Simulation summary

Co3PtAl4 (P4/mmm, tetragonal), substitutional Si on the Al site, 1 out of 16 by r²SCAN -> DOS within ~0.4 eV of E_F 0.448 states/eV per atom
Co4Ni (I4/m), (110) surface, 7.7 Å film by r²SCAN -> magnetic moment per atom 1.66 Bohr magnetons per atom
PtNiCu3 (Imm2, orthorhombic), (010)-oriented surface, 5.3 Å slab by r²SCAN -> DOS within ~0.2 eV of E_F 0.684 states/eV per atom, spin polarisation in the vicinity of the Fermi level -27.22 %, largest local magnetic moment (spin contribution) 0.836 μ_B
CoPd2 (C2/m, monoclinic) by PBEsol -> bulk modulus B_0 206 GPa
SnGeSe2S (P21, monoclinic) by PET-MAD-S 1.6 (machine-learned potential) (remark: doubtful: it includes the strain energy of another functional's geometry) -> enthalpy of mixing ΔH_mix from the P21/c end members SnGeSe3 and SnGeS3 4.877 meV/atom
Zr3Fe (Cmcm, orthorhombic), substitutional Ru on the Fe site, 1 out of 6 by PBEsol -> DOS within ~0.4 eV of E_F 1.221 states/eV per atom
SnPt2O6, neutral Pt-site vacancy in a sheet, pure-element reservoirs, 27-atom supercell by SevenNet-0 (machine-learned potential) -> E_form 3.37 eV
ScInGaAlO6 (R3, rhombohedral) by PBEsol -> average volume per atom 10.3 Å^3/atom
Pd3AuP8 (R-3, rhombohedral), substitutional S on the P site (next to 1 P and 3 Pd), 6.25% S-doped by vdW-DF-C09 -> DOS within ~0.4 eV of E_F 0.380 states/eV per atom
SrO2 (Immm, orthorhombic), (100)-oriented surface, 10.5 Å slab by r²SCAN -> VBM depth below vacuum 3.36 eV
TaNb5W4Mo2 (I4mm, tetragonal) by r²SCAN -> density ρ 12.98 g cm⁻³, nearest-neighbor distance averaged over all atoms 2.788 Å, lattice constant a 4.557 Å, unit-cell parameter c 19.38 Å, average distance d_avg from Ta to the 8 nearest atoms 2.794 Å, average distance d_avg from Nb to the 8 nearest atoms 2.793 Å
Pt7NiSi8 (Pm, monoclinic), substitutional Fe on the Pt site (site 7 of 7), 1 out of 14 by r²SCAN -> energy of substitution 0.80 eV
Ca2PbBr6, neutral Ca-site vacancy in a sheet, 27-atom host supercell by HSEsol -> calculated widest DOS gap near the Fermi level E_F 3.009 eV, calculated gap between the highest occupied and lowest unoccupied levels 1.231 eV
MnFe2Pt2Ni5 (P4/mmm), Au substituting for Ni (next to 4 Fe, 4 Ni and 4 Pt), 20% Au by AM05 -> DOS within ~0.4 eV of E_F 1.206 states/eV per atom, spin polarisation in the vicinity of the Fermi level -27.75 %, M_tot per cell 11.45 μ_B, largest local magnetic moment (spin contribution) 3.215 μ_B
Au13Cu2 (P-1, triclinic), (110)-oriented surface, 7.9 Å slab by HSE06 -> DOS within ~0.2 eV of E_F 0.224 states/eV per atom
PtNiSi (P4/nmm, tetragonal), (100)-oriented surface, 12.4 Å slab by r²SCAN -> DOS within ~0.2 eV of E_F 0.304 states/eV per atom
UCuPO (P4/nmm) by PBEsol+SOC -> magnetic moment per atom 0.38 Bohr magnetons per atom
gamma-TeO2, substitutional Br on the O site (next to 1 Te), 1 out of 16 by PBEsol -> calculated gap between the highest occupied and lowest unoccupied levels 0.362 eV
MnSb4Se7 (C2/m), neutral O interstitial, 36-atom cell, from the pure elements by BEEF-vdW (remark: not the ground state; doubtful: it includes the strain energy of another functional's geometry) -> E_form -1.08 eV
Ti3Se2 (I4/mmm, tetragonal), 2D sheet, 1-layer slab by r2SCAN+D3(BJ) -> nearest-neighbor distance averaged over all atoms 2.598 Å, geometric thickness (center to center of the outermost atoms) 5.292 Å, lattice constant a 3.351 Å
Ag2Cu2In (R-3m, rhombohedral), (10-11)-oriented surface, 7.5 Å slab by LDA -> WF 4.24 eV
Nb3C (Pmmn, orthorhombic) by HSE06 -> DOS within ~0.4 eV of E_F 0.364 states/eV per atom
GeAsSe (C2/m, monoclinic), 2D sheet, 3 ML by LDA -> VBM depth below vacuum 4.62 eV
Ta3Ni (Pm-3n) by PBEsol -> average volume per atom 16.0 Å^3/atom